compound & space group & theory & result \\
\hline
SnRhLa$_{4}$ & P2$_{1}$/m, No. 11 & r2SCAN & orbital-resolved DOS at E$_{F}$ for La 5d (eV⁻¹ per La atom) 0.71; orbital-resolved DOS at E$_{F}$ for La 4f (eV⁻¹ per La atom) 0.072; orbital-resolved DOS at E$_{F}$ for Rh 4d (eV⁻¹ per Rh atom) 0.20; orbital-resolved DOS at E$_{F}$ for Sn 5s (eV⁻¹ per Sn atom) 0.024; orbital-resolved DOS at E$_{F}$ for Sn 5p (eV⁻¹ per Sn atom) 0.26 \\
Pu$_{3}$Si$_{2}$ & P2$_{1}$/c, No. 14 & r2SCAN & orbital-resolved DOS at E$_{F}$ for Pu 6d (eV⁻¹ per Pu atom) 0.27; orbital-resolved DOS at E$_{F}$ for Pu 5f (eV⁻¹ per Pu atom) 1.40; orbital-resolved DOS at E$_{F}$ for Si 3p (eV⁻¹ per Si atom) 0.11 \\
ScMoC2 & P63/mmc & r2SCAN & orbital-resolved DOS at E$_{F}$ for Sc 3d (eV⁻¹ per Sc atom) 0.24; orbital-resolved DOS at E$_{F}$ for Mo 4d (eV⁻¹ per Mo atom) 1.36; orbital-resolved DOS at E$_{F}$ for C 2p (eV⁻¹ per C atom) 0.53 \\
Al$_{6}$Sr$_{13}$Si$_{8}$O & C2/m, No. 12 & r2SCAN & orbital-resolved DOS at E$_{F}$ for Sr 4d (eV⁻¹ per Sr atom) 0.22; orbital-resolved DOS at E$_{F}$ for Al 3p (eV⁻¹ per Al atom) 0.29; orbital-resolved DOS at E$_{F}$ for Si 3p (eV⁻¹ per Si atom) 0.19; orbital-resolved DOS at E$_{F}$ for O 2p (eV⁻¹ per O atom) 0.019 \\
Ir$_{4}$ScCa$_{2}$Ge$_{3}$ & P$\bar{4}$m2, No. 115 & r2SCAN & orbital-resolved DOS at E$_{F}$ for Ca 3d (eV⁻¹ per Ca atom) 0.30; orbital-resolved DOS at E$_{F}$ for Sc 3d (eV⁻¹ per Sc atom) 0.43; orbital-resolved DOS at E$_{F}$ for Ir 5d (eV⁻¹ per Ir atom) 0.31; orbital-resolved DOS at E$_{F}$ for Ge 4s (eV⁻¹ per Ge atom) 0.044; orbital-resolved DOS at E$_{F}$ for Ge 4p (eV⁻¹ per Ge atom) 0.26 \\
Au$_{5}$Sc & C2/m, No. 12 & r2SCAN & orbital-resolved DOS at E$_{F}$ for Sc 3d (eV⁻¹ per Sc atom) 0.73; orbital-resolved DOS at E$_{F}$ for Au 5d (eV⁻¹ per Au atom) 0.091 \\
La4SnAs2Se & P2/m & r²SCAN+rVV10 & orbital-resolved DOS at E$_{F}$ for La 5d (eV⁻¹ per La atom) 0.20; orbital-resolved DOS at E$_{F}$ for La 4f (eV⁻¹ per La atom) 0.032; orbital-resolved DOS at E$_{F}$ for Sn 5s (eV⁻¹ per Sn atom) 0.001; orbital-resolved DOS at E$_{F}$ for Sn 5p (eV⁻¹ per Sn atom) 0.41; orbital-resolved DOS at E$_{F}$ for As 4s (eV⁻¹ per As atom) 0.001; orbital-resolved DOS at E$_{F}$ for As 4p (eV⁻¹ per As atom) 0.059 \\
Zn$_{4}$Cu$_{4}$Ni & I4/mmm, No. 139 & r2SCAN & orbital-resolved DOS at E$_{F}$ for Ni 3d (eV⁻¹ per Ni atom) 0.67; orbital-resolved DOS at E$_{F}$ for Cu 3d (eV⁻¹ per Cu atom) 0.094; orbital-resolved DOS at E$_{F}$ for Zn 3d (eV⁻¹ per Zn atom) 0.008 \\